DFT results

Crystal & Space group & Theory & Bulk modulus [GPa] \\
\hline
BaKSiTe3 & C2/m, No. 12 & r2SCAN & 16 \\
ScCs3Br6 & R-3c, No. 167 & r2SCAN+rVV10 & 11 \\